| crystal | space group | system | functional | remark | result |
|---|---|---|---|---|---|
| Cr3FeCo4 | No. 139 | (001) plane strained biaxially by +3% | PBEsol | doubtful | strain component in the direction normal to (001) -2.554 % |
| Sr4AuZn3 | Pmm2 | -2% biaxial strain in the (001) plane | r2SCAN+D4+SOC | - | density of states within about 0.2 eV of the Fermi energy 0.716 states/eV per atom |
| RbCuGe2 | P42/mmc | - | rSCAN | - | conduction-band effective mass 0.20 m_e |
| TiCrP | No. 189 | (0001) plane strained biaxially by +2.4% | PBEsol | - | density of states within about 0.2 eV of the Fermi energy 0.506 states/eV per atom; energy relative to the unstrained structure 18.39 meV/atom; average in-plane stress (tensile positive) 9.747 GPa |
| Ba2ZrGeO6 | No. 123 | P4/mmm ordered phase, 33% dissimilar pairs | HSE06 | - | E − E(Fm-3m ordering) 50.78 meV/atom |
| Nb5Mn4Ru | No. 123 | (001) plane strained biaxially by +2% | PBEsol | doubtful: the average over energy may be far from the value at the Fermi level itself, and can even change the other way | density of states within about 0.2 eV of the Fermi energy 0.568 states/eV per atom |
| In4GaP3As2 | No. 44 | (001) plane strained biaxially by +1% | r2SCAN | - | energy relative to the unstrained structure 1.455 meV/atom; average in-plane stress (tensile positive) 0.919 GPa |
| Si3Ge4 | C2/m | at 2 GPa | PBEsol | doubtful | conduction-band effective mass 0.26 m_e |
| LaCoZn | No. 189 | same cell size and shape as LaIrZn | optB88-vdW | - | calculated energy gap 0.00 eV |
| KNaMnH6 | No. 119 | - | DSH | - | max. atomic spin moment ms 3.718 μ_B |
| BN | No. 187 | +1% strain applied along the [1-100] axis | r2SCAN+rVV10 | doubtful | directionally averaged hole effective mass (harmonic mean) 1.351 m_e |
| Ag4Co | No. 72 | [100] axis strained by +1.5%, remaining dimensions unchanged | MS1 | - | density of states within about 0.2 eV of the Fermi energy 0.365 states/eV per atom; spin polarization near the Fermi level -21.85 %; max. atomic spin moment ms 2.010 μ_B |